First-principles data

HSE06@PBE run on Sn2Pt2S7Se in Cm finished: computed electronic band gap = 1.57 eV
PET-MAD-S 1.6 (machine-learned potential) run on titanium vanadium silicide TiVSi4 in Amm2 finished: arithmetic mean of the Voigt and Reuss shear moduli = 98.56 GPa, aggregate Young's modulus Y (VRH) = 239.7 GPa, ν (Hill average) = 0.216, longitudinal sound velocity v_l (polycrystalline) = 7.882 km/s, transverse sound velocity v_t of the polycrystalline aggregate = 4.744 km/s, elastic-constant Debye temperature T_D = 658.5 K
DFT (PBE) run on Sr2HfSi2O8 in P4bm finished: electron effective mass = 0.47 m0
PET-OMat-S (machine-learned potential) run on rock salt indium(II) telluride finished: arithmetic mean of the Voigt and Reuss shear moduli = 18.72 GPa, aggregate Young's modulus Y (VRH) = 49.64 GPa, elastic stiffness coefficient c11 = 74.17 GPa, elastic stiffness coefficient c12 = 34.17 GPa, elastic stiffness coefficient c44 = 17.91 GPa, ν (Hill average) = 0.326